Si dangling bond (backed by three O) with Sb in place of the Si near the interface of SiO2 on Si(001), 3.1 Å into the amorphous SiO2 from interface 1; HSE (remark: one site in one model); M<sub>tot</sub> (spin) for charge state 0: 0.00 μB; shortest bond length of the Sb atom, to O, charge state 0: 1.924 Å; IAO partial charge on Sb (charge state 0): 1.58 e